{"compound": "B replacing Si at the N-terminated TiN(111)/C54 TiSi2(001) coincidence interface", "system": "one solute atom per 1.38 nm², matched at 7:19 surface cells, rotated by 4.2°, TiN strained by -3.1% and -3.6%, with a the shortest axis and c the longest", "method": "RPBE", "remark": "not checked against measurements; an idealized interface, with no sites tried inside the TiN; the solute relaxes over 1 Å off that site", "energy change on moving the solute from a substitutional site in bulk TiSi2 to the most stable segregation site [eV]": -1.64}